* ZrMn2 (space group R-3m): r2SCAN+SOC magnetocrystalline anisotropy constant -1.27 MJ/m³, magneto-crystalline anisotropy energy E_MCA -0.20 meV per magnetic atom
* MnPd9Sn2 (space group P4/mmm, No. 123): r2SCAN+SOC Mn orbital magnetic moment (spin quantization axis along c) 0.015 μB, orbital moment μL of Mn for spins parallel to the a axis 0.015 μB
* AuCa2Sn (space group P4/mmm, No. 123): r2SCAN Au quadrupolar coupling constant CQ (absolute value) 33.3 MHz, frequency of the uppermost Au NQR line 16.6 MHz
* monolayer BiOI on MoSi2(110): r2SCAN+rVV10 with HSE06 band edges (remark: this method failed a lab check: a barrier's change between two contacts, against spectra) Schottky barrier height for electrons -0.687 eV
* ZrSi2(010) on top of LaSF(001): r2SCAN+rVV10 interface dipole -0.40 eV
* AuNa2NpO6 (space group C2/m, No. 12), gold-197 Mössbauer spectra: r2SCAN quadrupolar splitting for Au 1.47 mm/s, electric field gradient Vzz at Au 13.7 ×10²¹ V/m², η of the EFG at Au 0.29
* Cl8Cs3Hg2K (space group P-3m1, No. 164): r2SCAN+rVV10 Hg quadrupolar coupling constant CQ (absolute value) 195 MHz, frequency of the uppermost Hg NQR line 97.4 MHz
* La2NiPt (space group P2_1/m, No. 11): r2SCAN electric field gradient Vzz at Pt 16.9 ×10²¹ V/m², η of the EFG at Pt 0.58
* VCo2Pd (space group R-3m): r2SCAN+SOC orbital moment μL of Pd for spins parallel to the a axis 0.009 μB
* a-Ti0.7Al0.3O1.35N0.34 on GaN: r2SCAN with hybrid band edges (remark: a learned potential made the glass; this method missed its lab check) hole injection barrier 0.113 eV
* interface between Ni and CdSe(10-10): r2SCAN areal energy density of the interface 1.19 J/m²
* zinc selenite (space group Pnma, No. 62), Co at the Zn position: r2SCAN with HSE06 band edges (2+/+) level relative to the valence band maximum 0.42 eV